Q: What does LDA give for TiCu2 (space group P6/mmm)?
A: The calculated bandgap is 0.00 eV.

Task: estimate the r²SCAN result for CeAgGe (space group P6_3mc, #186).
Answer: calculated bandgap 0.00 eV

Task: estimate the HSE06+D3(BJ) result for In2AlGaSe6 (space group R3m, #160) (superlattice with 2/2 periodicity) (remark: doubtful: differences from other cells or methods may come from unequal k-meshes, smearings or other settings).
Answer: calculated bandgap 1.41 eV

Task: estimate the PBEsol result for BaSrCuO3 (space group Pmmn) (2 + 2 superlattice).
Answer: calculated bandgap 0.00 eV